First-principles data

With PET-OMat-S (machine-learned potential), we obtain for CoPd5HfGe4 in Amm2 a formation energy of -0.49 eV per atom.
With GGA-PBEsol, we obtain for the (101) surface of CuAl5 in P4/mmm (5.4 Å film) a work function of 4.23 eV.